a mean-field microkinetic model on optB88-vdW//rev-vdW-DF2 (worse than guessing on published processes) predicts that thermal ALD of copper on Cu(111) with [CuI]3 as the precursor, followed by NH3 and then H2 (doses: 10 Pa for 2 s then 100 Pa for 10 s then 100 Pa for 10 s, with 5 s purges) (remark: this model missed its lab check; growth may be false or begin too cold, as the functionals may put it too far downhill) has a lowest temperature of the ALD window (scanned from 50 to 400 °C) of 275 °C and a highest temperature of the ALD window (scanned from 50 to 400 °C) of 300 °C.
a mean-field microkinetic model on rev-vdW-DF2 (worse than guessing on published processes) predicts that thermal ALD of Ni on Ni(111) from NiCp(NO), then O2, then H2 (doses: 10 Pa for 2 s then 100 Pa for 10 s then 100 Pa for 10 s, with 5 s purges) (remark: this model missed its lab check; may miss an oxide, with no Hubbard U; the model has no sink for the precursor's carbon, so any that stays limits growth; the precursor may go on decomposing, so the real window may end far lower; the film may be impure) has a lowest temperature of the ALD window (scanned from 50 to 400 °C) of 175 °C.
a mean-field microkinetic model on rev-vdW-DF2 (worse than guessing on published processes) predicts that thermal atomic layer deposition of ruthenium on Ru(10-11) from Ru(chd)(CO)3, O2 and H2 dosed in that order (doses: 10 Pa for 2 s then 100 Pa for 10 s then 100 Pa for 10 s, with 5 s purges, chd: 1,3-cyclohexadiene) (remark: this model missed its lab check; the precursor already loosens a ligand as it lands; the model has no sink for the precursor's carbon, so any that stays limits growth; saturation is unsure, as dense layers rebuild the surface; rests on which adsorbates are assumed to crowd each other; the precursor may go on decomposing, so the real window may end far lower; the film may be impure; by-products leave only because the model's crowding weakens their binding) has a lowest temperature of the ALD window (scanned from 50 to 400 °C) of 50 °C.